Calculated properties

formula  symmetry  theory  remark  formation energy [eV per atom]
C10H8BrN3O2  P21/m  r²SCAN+rVV10  doubtful: it includes the strain energy of another functional's geometry  -0.07
Sr4Co5Pd3Sn2Ge6  Fmm2, orthorhombic  hybrid DFT (HSE06)  doubtful: it includes the strain energy of another functional's geometry  -0.49
OsCuC5N6O  I4mm, tetragonal  DFT (PBEsol)  -  0.30
LaScOSe2  P4/nmm, tetragonal  MACE-MPA-0 (machine-learned potential)  -  -2.43